Calculated properties

crystal & space group & system & method & result \\
\hline
LaNiO2 & P4/mmm & at 5 GPa & hybrid DFT (HSE06) & average volume per atom 13 Å3/atom \\
KAgC2N2 & R-3m & -3% uniaxial strain along [1-100], other dimensions held & DFT-PBEsol & hole effective mass m$_{h}$* harmonically averaged over directions 2.502 m_0; energy relative to the unstrained structure 0.985 meV atom⁻¹; axial stress under uniaxial loading (tensile positive) -0.343 GPa \\
B4BiAsSb2 & Amm2 & - & DFT (LDA) & lowest photon energy hν with α ≥ 10 μm⁻¹ 2.525 eV; reflectance at 589 nm 36.97 %; RI at 589 nm 4.100; Im(ñ) at 589 nm 0.091; RI at 193 nm 1.433; Im(ñ) at 193 nm 3.209 \\
AuAg$_{2}$Sn$_{4}$ & C2/m & - & DFT-PBEsol & compression modulus 76 GPa \\